Task: estimate the r2SCAN+rVV10 result for the half-Heusler LiAlGe (110)/monoclinic AlWO₄ (201̄) interface.
Answer: work of separation 1.08 J/m², shortest distance across 1.83 Å and interface dipole -1.87 eV